DFT results

tetragonal MnRu2Sc3 [P4/mmm] was studied in PBEsol+DMFT, where its theoretical bandgap equals 0.00 eV.
Within HSE06 hybrid DFT, a (100) slab of orthorhombic Ag3W5 [Immm] (film 6.7 angstroms in thickness) (remark: doubtful: it includes the strain energy of another functional's geometry) is found to have a surface formation energy of 1.83 J m-2.
Within r²SCAN+D4+SOC, the Hg_{Te}^0 defect in orthorhombic ordered HgS0.5Se0.25Te0.25 [Pmm2] (32-atom supercell, elemental reference states) (remark: doubtful: it includes the strain energy of another functional's geometry) is found to have a defect formation energy of 1.10 eV.
Within r2SCAN meta-GGA, the O_{i}^0 defect in orthorhombic Al2B3Ga3P8 [P222] (32-atom host supercell) is found to have a theoretical largest energy gap near the Fermi level of 1.241 eV and a theoretical energy of the lowest unoccupied state relative to the highest occupied state of 1.241 eV.
Within r2SCAN meta-GGA, the Cu_{Ni} defect (next to 1 Ge and 11 Ni) in tetragonal GeNi8 [I4/mmm] (substitution level 1/24) is found to have a ΔE_sub of 0.24 eV.
Within DFT-LDA, a (10-11) slab of rhombohedral Se3Ti2 [R-3c] (film 5.2 angstroms in thickness) is found to have an ionisation energy of 4.99 eV.
Within WC, Zr substituting for Ru in L12 NbRu3 [Pm-3m] (1 in 24) (remark: doubtful: it includes the strain energy of another functional's geometry) is found to have a ΔE_sub of 0.22 eV.
A (11-20) slab of O3-CoNaO2 [R-3m] (film 8.7 angstroms in thickness) was studied in r2SCAN meta-GGA (remark: doubtful: the run may have ended in a false, metastable or unconverged electronic or spin state), where its mean nearest-neighbor separation equals 1.995 Å, its geometric slab thickness excluding atomic radii equals 7.929 Å and its minimum atomic pair distance r_min equals 1.788 Å.
A (010) slab of monoclinic Co2Na3O6Sb [C2/m] (film 9.1 angstroms in thickness) was studied in HSE06 hybrid DFT, where its maximum local spin moment equals 2.688 μ_B.
The Si_{Ge} defect in trigonal Ca3Ga3Ge2Pd [P31m] (substitution level 1/6) was studied in r2SCAN meta-GGA, where its density of states N(E) averaged over approximately E_F ± 0.4 eV equals 0.330 states/eV per atom.
Within HSE12s, the (010) surface of RbHS [P21/m] (20.2 Å film) is found to have a theoretical E_g (direct) of 3.961 eV.
Within r2SCAN meta-GGA, the Zr_{Hf} defect in trigonal Hf6NO [P-31c] (doped with 8.33% zirconium) is found to have a density of states N(E) averaged over approximately E_F ± 0.4 eV of 0.490 states/eV per atom.
Within r²SCAN+D3(BJ), monoclinic Ga2InSeTe2 [Cm] is found to have an average volume per atom of 30.6 A^3/atom.
The H_{i}^0 defect in rhombohedral BeCd4SSe4 [R3m] (40-atom supercell, elemental reference states) was studied in DFT (PBEsol), where its defect formation energy equals 1.79 eV.
Zr5Al2Sn [Fmmm] was studied in r2SCAN meta-GGA, where its density of states N(E) averaged over approximately E_F ± 0.4 eV equals 1.106 states/eV per atom.
A (100) slab of tetragonal AsNi5Zn2 [I4/mmm] (film 7.2 angstroms in thickness) was studied in DFT (PBEsol), where its workfunction equals 4.77 eV.
monoclinic CdS5SeZn5 [P2] was studied in r2SCAN meta-GGA, where its average volume per atom equals 21.0 A^3/atom.
monoclinic NbS3Te3W2 [Cm] was studied in rVV10, where its E_form equals -0.52 eV per atom.
The Ti_{Pt}^0 defect (site 1 of 4) in tetragonal Pd2Pt9Ti [P4/mmm] (24-atom host supercell) was studied in r2SCAN meta-GGA, where its density of states N(E) averaged over approximately E_F ± 0.4 eV equals 1.064 states/eV per atom.
The Ta_{Ru}^0 defect (14-fold site) in tetragonal Ru3Si2Ta [P4/mmm] (24-atom host supercell) was studied in r2SCAN meta-GGA, where its average outward breathing displacement of the defect's nearest neighbours equals 0.043 Å and its largest host-atom relaxation distance equals 0.085 Å.
Cd substituting for In in YTl2InBr6 [R3] (1 in 4) was studied in DD-r²SCANH (remark: doubtful), where its theoretical largest energy gap near the Fermi level equals 1.863 eV.
Co substituting for In in phi-AgIn2 [I4/mcm] (1 in 16) was studied in HSE06 hybrid DFT, where its density of states N(E) averaged over approximately E_F ± 0.4 eV equals 0.366 states/eV per atom.
A (001) slab of orthorhombic InNZr2 [Cmcm] (film 9.2 angstroms in thickness) was studied in r2SCAN meta-GGA, where its mean nearest-neighbor separation equals 2.391 Å, its geometric slab thickness excluding atomic radii equals 7.407 Å and its minimum atomic pair distance r_min equals 2.197 Å.
Within r2SCAN meta-GGA, orthorhombic ordered BaMg0.75Zn0.25Ge [Imm2] is found to have a density of states N(E) averaged over approximately E_F ± 0.4 eV of 0.190 states/eV per atom and a mixing enthalpy with respect to P63/mmc BaZnGe and P63/mmc BaMgGe of 10.96 meV/atom.
orthorhombic ordered Ta0.5Nb0.5N [Imm2] was studied in DFT (PBEsol) (remark: doubtful), where its mean electronic dielectric constant ε_∞ equals 22.79 and its mean long-wavelength refractive index equals 4.773.
Within HSE06 hybrid DFT, SrMgAlSi3 [P3m1] (remark: doubtful: it includes the strain energy of another functional's geometry) is found to have an E_form of -0.11 eV per atom.
Within DFT-LDA, the Ni_{Pt}^0 defect in a sheet of NiO8Pt3 (36-atom host supercell) is found to have an EA of 6.82 eV.
Ba2Cu3AgO4 [C2/m] was studied in SevenNet-0 (machine-learned potential), where its v_t (polycrystal) equals 1.916 km s⁻¹ and its elastic Debye temperature θ_D equals 245.7 K.
CuAg3Zn2Si2S8 [P1] was studied in HSE12s, where its theoretical bandgap equals 2.71 eV.
A neutral Fe vacancy in marcasite FeS2 [Pnnm] (24-atom cell) was studied in DFT (PBEsol), where its theoretical largest energy gap near the Fermi level equals 0.218 eV and its theoretical energy of the lowest unoccupied state relative to the highest occupied state equals 0.000 eV.
Within r²SCAN+D3(BJ), trigonal AsBaHMg [P3m1] is found to have a m_h* (harmonic average over directions) of 0.592 m_0.
The In_{Y}^0 defect in rhombohedral In3Te8Y3Zr [R-3m] (30-atom supercell, elemental reference states) was studied in HSE06 hybrid DFT (remark: doubtful: it includes the strain energy of another functional's geometry), where its defect formation energy equals 3.63 eV.